EAM (force field) gives TiFeNiAl (F-43m) (+3% biaxial strain in the (001) plane) a volume of 14.1 Å³/atom.